Within r²SCAN+rVV10, the reaction WF5* → WF4* + F* (further dissociation; following WF6 → WF5* + F*; the grafted W is bonded to three Rh of the surface) on uncovered Rh(111) surface (surface cell area 0.99 nm²) (remark: r2SCAN+rVV10's magnetism here may be an artefact) is found to have a Bader charge of the reacting Rh atom at the transition state of -0.28 e, a Bader charge of the reacting W atom at the transition state of 2.69 e and a Bader charge of the reacting F atom at the transition state of -0.66 e.